Computed values

[LC-ωPBE-D3(BJ)/SMD//B3LYP-D4] reaction of H₃PO₄ with SiF₃–OGe(OH)₃ (model compound for oxidized SiGe) that cleaves the Si–O linkage in aqueous solution, extra explicit waters: 3, etchant: 1 M, mechanism: associative, path: alternative to the lowest found (remark: this method missed its lab check): ΔG‡(25 °C, largest rise from reactants or any earlier minimum) = 54.6 kJ mol⁻¹
[LC-ωPBE-D3(BJ)/SMD//B3LYP-D4] Si-O bond breaking by HF(aq) in SiO₂ modeled as a Si(OH)₂F-OSiH₃ cluster, no further explicit waters, etchant at 1 mol/L, an alternative to the lowest path found, associative path (remark: this method missed its lab check; the vibrations don't confirm a saddle): ΔG‡(25 °C, largest rise from reactants or any earlier minimum) = 99.0 kJ mol⁻¹
[PBE0-D3(BJ)/SMD//B3LYP-D4] W–O bond-breaking reaction of WO₂(OH)-OWO₂OH (WO₃ cluster model) in water with NH₂OH as the O-nucleophile, 3 additional explicit water molecules, 1 M etchant, alternative to the lowest pathway found, incoming group binds to the metal first (remark: this method missed its lab check; the metal has fewer neighbors than in many solids, so may react far more easily than its film; the metal may hold too few waters; ωB97M-V's barriers on metals are below measured ones; forms with a further bridge, which can be much lower, were left out): ΔG‡(25 °C, largest rise from reactants or any earlier minimum) = 55.4 kJ mol⁻¹
[PBE0-D3(BJ)/SMD//B3LYP-D4] hydrolytic cleavage of the yttrium–oxygen bond of the Y₂O₃ model compound Y(OH)F(H₂O)-OY(OH)₂(H₂O) by H₃O⁺ in aqueous acid, hydrolytic pathway, 1 M etchant, 3 added explicit waters (remark: this method missed its lab check; the metal has fewer neighbors than in many solids, so may react far more easily than its film; the metal may hold too few waters; ωB97M-V's barriers on metals are below measured ones; forms with a further bridge, which can be much lower, were left out): ΔG‡(25 °C, largest rise from reactants or any earlier minimum) = 44.4 kJ mol⁻¹, log10 of the per-bond transition state theory rate in s⁻¹ at 25 °C in 1 M etchant = 5.0
[ωB97M-V/C-PCM//B3LYP-D4] Si–O bond cleavage in the silicon oxynitride cluster model Si(NH₂)(OH)₂-OSiH₃ by HF₂⁻ in aqueous solution, etchant conc. 1 M, 3 added explicit waters, 2nd alternate to the lowest path located, associative type (remark: this method missed its lab check): ΔG‡(25 °C, largest rise from reactants or any earlier minimum) = 67.4 kJ mol⁻¹
[LC-ωPBE-D3(BJ)/SMD//B3LYP-D4] rupture of the silicon–carbon bond of the low-k organosilicate model compound SiF₃-CH₃ by the HF₂⁻ anion in an aqueous medium, associative attack at 1 molar etchant, with 6 more water molecules included explicitly (remark: this method missed its lab check): ΔG‡(25 °C, largest rise from reactants or any earlier minimum) = 116.3 kJ mol⁻¹, log10 of the per-bond transition state theory rate in s⁻¹ at 25 °C in 1 M etchant = -7.6
[r2SCAN-D4/SMD//B3LYP-D4] the aqueous cleavage of the Ge-Ge bond of GeH2F-GeH3 (a cluster model of germanium) by water, 3 further explicit waters, in pure water, an alternative to the lowest path found, associative path (remark: this method missed its lab check; rough, as a constrained structure stands in for a saddle; ωB97M-V's barriers for Ge and SiGe are far above those from measured etch rates): ΔG‡(25 °C, largest rise from reactants or any earlier minimum) = 142.0 kJ mol⁻¹
[LC-ωPBE-D3(BJ)/SMD//B3LYP-D4] aqueous-phase Ge–Ge cleavage reaction of Ge(GeH₃)F₂-GeH₃ (a cluster model for Ge) with F⁻, associative attack at 1 molar etchant, with 3 more water molecules included explicitly (remark: this method missed its lab check; B3LYP-D4 and ωB97M-V disagree, so the saddle may be misplaced; ωB97M-V's barriers for Ge and SiGe are far above those from measured etch rates): ΔG‡(25 °C, largest rise from reactants or any earlier minimum) = 148.3 kJ mol⁻¹, log10 of the per-bond transition state theory rate in s⁻¹ at 25 °C in 1 M etchant = -13.2
[ωB97M-V/SMD//B3LYP-D4] silicon–chlorine bond scission in Si(OH)₃-Cl on reaction with OH⁻ under aqueous conditions, 3 additional explicit water molecules, 1 M etchant, direct pathway without adduct formation (remark: this method missed its lab check): ΔG‡(25 °C, largest rise from reactants or any earlier minimum) = 36.3 kJ mol⁻¹, log10 of the per-bond transition state theory rate in s⁻¹ at 25 °C in 1 M etchant = 6.4
[LC-ωPBE-D3(BJ)/SMD//B3LYP-D4] aqueous reaction of HF₂⁻ with [Ga(OH)₃-OSi(OH)₃]⁻ (a cluster representing a silicate of Ga) that breaks the Ga–O bond, 3 additional explicit water molecules, 1 M etchant, alternative to the lowest pathway found, incoming group binds to the metal first (remark: this method missed its lab check; continuum solvation is poor at so high a charge; the metal has fewer neighbors than in many solids, so may react far more easily than its film; the metal may hold too few waters; ωB97M-V's barriers on metals are below measured ones; forms with a further bridge, which can be much lower, were left out): ΔG‡(25 °C, largest rise from reactants or any earlier minimum) = 41.7 kJ mol⁻¹
[r2SCAN-D4/SMD//B3LYP-D4] wet-etch step in which aqueous F⁻ breaks the Si-O bond of the SiO₂ cluster model Si(OSiH₃)(OH)₂-OH, extra explicit waters: 3, etchant: 1 M, mechanism: associative, path: alternative to the lowest found (remark: this method missed its lab check): ΔG‡(25 °C, largest rise from reactants or any earlier minimum) = 74.1 kJ mol⁻¹
[ωB97M-V/SMD//B3LYP-D4] the aqueous cleavage of the Si-N bond of Si(OH)3-NH2 (a cluster model of silicon nitride) by H2SO4, 3 further explicit waters, etchant at 1 mol/L, its parts already together, associative path (remark: this method missed its lab check; ωB97M-V's Si-N barriers are far below those from measured etch rates): ΔG‡(25 °C, largest rise from reactants or any earlier minimum) = 26.8 kJ mol⁻¹, log10 of the reaction rate per bond in 1/s from the Eyring equation at 25 °C with the preassociated etchant complex at 1 M = 8.1
[PBE0-D3(BJ)/SMD//B3LYP-D4] Si–O bond scission by H₃PO₄(aq) in the Si(OH)₃-OB(OH)₂ cluster model of borosilicate glass, associative attack at 1 molar etchant, with 3 more water molecules included explicitly (remark: this method missed its lab check): ΔG‡(25 °C, largest rise from reactants or any earlier minimum) = 57.7 kJ mol⁻¹, log10 of the per-bond transition state theory rate in s⁻¹ at 25 °C in 1 M etchant = 2.7
[DLPNO-CCSD(T)/CBS//B3LYP-D4 plus ωB97M-V/SMD solvation] Si–N bond cleavage by HF together with H₃O⁺ in the silicon nitride cluster model Si(NHSiH₃)₂F-NHSiH₃ in aqueous solution, associative route in 1 M pre-associated etchant with 3 extra explicit solvent waters, an alternative to the lowest-lying route located (remark: this method missed its lab check; ωB97M-V's Si-N barriers are far below those from measured etch rates): ΔG‡(25 °C, largest rise from reactants or any earlier minimum) = 40.1 kJ mol⁻¹
[r2SCAN-D4/SMD//B3LYP-D4] Y silicate Y-O scission by H₂O₂(aq) (cluster model Y(OH)₂(H₂O)-OSi(OH)₃, no O-O scission), 3 added explicit waters, c(etchant) = 1 mol/L, via initial addition of the new group to the metal (remark: this method missed its lab check; the metal has fewer neighbors than in many solids, so may react far more easily than its film; the metal may hold too few waters; ωB97M-V's barriers on metals are below measured ones; forms with a further bridge, which can be much lower, were left out): Gibbs free energy barrier at 25 °C (largest rise from the reactants or any preceding minimum, including off-path minima) = 52.5 kJ mol⁻¹, log10 of the per-bond transition state theory rate in s⁻¹ at 25 °C in 1 M etchant = 3.6
[ωB97M-V/SMD//B3LYP-D4] hydrolytic cleavage of the silicon–oxygen bond of the SiO₂ model compound Si(OSiH₃)(OH)₂-OSiH₃ by H₃O⁺ in aqueous acid, associative attack at 1 molar etchant, with 3 more water molecules included explicitly (remark: this method missed its lab check; probably too high, as the hydronium must stay beside the bond): ΔG‡(25 °C, largest rise from reactants or any earlier minimum) = 86.8 kJ mol⁻¹, log10 of the per-bond transition state theory rate in s⁻¹ at 25 °C in 1 M etchant = -2.4, log_10 of the per-bond second-order Eyring rate constant (M⁻¹ s⁻¹) at 25 °C in the dilute limit = -2.4
[PBE0-D3(BJ)/SMD//B3LYP-D4] aqueous-phase reaction of F⁻ with GeH(SiH₃)(OH)-H (SiGe cluster model) that breaks the Ge-H bond, extra explicit waters: 3, etchant: 1 M, mechanism: associative, path: alternative to the lowest found (remark: this method missed its lab check; rough, as a constrained structure stands in for a saddle; ωB97M-V's barriers for Ge and SiGe are far above those from measured etch rates): ΔG‡(25 °C, largest rise from reactants or any earlier minimum) = 139.8 kJ mol⁻¹
[PBE0-D3(BJ)/SMD//B3LYP-D4] reaction Si(OSiH₃)₂(OH)-OSiH₃ + HF + CH3COOH (aq, Si-O cleavage, SiO₂ cluster model), associative route in 1 M pre-associated etchant with 3 extra explicit solvent waters, an alternative to the lowest-lying route located (remark: this method missed its lab check): ΔG‡(25 °C, largest rise from reactants or any earlier minimum) = 54.5 kJ mol⁻¹
[LC-ωPBE-D3(BJ)/SMD//B3LYP-D4] H₃PO₄-assisted hydrolysis of the Si–N bond in the silicon nitride cluster model Si(NH₂)(OH)₂-NHSiH₃ in aqueous solution, associative attack at 1 molar etchant, with 3 more water molecules included explicitly (remark: this method missed its lab check; probably overstates the barrier, as another protonated group would leave first; ωB97M-V's Si-N barriers are far below those from measured etch rates): Gibbs free energy barrier at 25 °C (largest rise from the reactants or any preceding minimum, including off-path minima) = 52.6 kJ mol⁻¹, log10 of the per-bond transition state theory rate in s⁻¹ at 25 °C in 1 M etchant = 3.6
[LC-ωPBE-D3(BJ)/SMD//B3LYP-D4] the aqueous cleavage of the Ga-O bond of Ga(OH)2(H2O)-OSn(OH)3 (a cluster model of an oxide of In, Ga, Zn or Sn, such as IGZO or ITO) by HCl, 3 further explicit waters, etchant at 1 mol/L, its parts already together, a path on which the metal first binds the new group (remark: this method missed its lab check; the vibrations don't confirm a saddle; the metal has fewer neighbors than in many solids, so may react far more easily than its film; the metal may hold too few waters; ωB97M-V's barriers on metals are below measured ones; forms with a further bridge, which can be much lower, were left out): ΔG‡(25 °C, largest rise from reactants or any earlier minimum) = 20.1 kJ mol⁻¹, log10 of the reaction rate per bond in 1/s from the Eyring equation at 25 °C with the preassociated etchant complex at 1 M = 9.3
[r2SCAN-D4/SMD//B3LYP-D4] breaking of the Si–N bond by aqueous H₃PO₄ in a Si(OSiH₃)₂(OH)-NHSiH₃ cluster representing silicon oxynitride, associative attack at 1 molar etchant, with 3 more water molecules included explicitly (remark: this method missed its lab check; ωB97M-V's Si-N barriers are far below those from measured etch rates): ΔG‡(25 °C, largest rise from reactants or any earlier minimum) = 38.4 kJ mol⁻¹, log10 of the per-bond transition state theory rate in s⁻¹ at 25 °C in 1 M etchant = 6.1
[ωB97M-V/SMD//B3LYP-D4] Ge–Ge bond-breaking reaction of NH₄⁺/HF₂⁻ with GeH₂(GeH₃)-GeH₃, a cluster model for germanium, in water, 3 additional explicit water molecules, 1 M preassociated etchant, direct pathway without adduct formation (remark: this method missed its lab check; ωB97M-V's barriers for Ge and SiGe are far above those from measured etch rates): ΔG‡(25 °C, largest rise from reactants or any earlier minimum) = 151.2 kJ mol⁻¹, log10 of the reaction rate per bond in 1/s from the Eyring equation at 25 °C with the preassociated etchant complex at 1 M = -13.7
[ωB97M-V/SMD//B3LYP-D4] the aqueous cleavage of the Si-N bond of Si(OH)2-NH in the ring Si(OH)2NH(SiH2NH)3 (a cluster model of silicon nitride) by F⁻, 3 further explicit waters, etchant at 1 mol/L, an alternative to the lowest path found, associative path (remark: this method missed its lab check; ωB97M-V's Si-N barriers are far below those from measured etch rates): ΔG‡(25 °C, largest rise from reactants or any earlier minimum) = 80.4 kJ mol⁻¹
[DLPNO-CCSD(T)/CBS//B3LYP-D4 plus ωB97M-V/SMD solvation] Ge-Si bond breaking by H2O in the water-solvated Ge(SiH₃)(OH)₂-SiH₃ cluster model of SiGe, competing direct path, no adduct formed, not the lowest path found, 3 extra explicit waters, pure water (remark: this method missed its lab check; ωB97M-V's barriers for Ge and SiGe are far above those from measured etch rates): ΔG‡(25 °C, largest rise from reactants or any earlier minimum) = 176.0 kJ mol⁻¹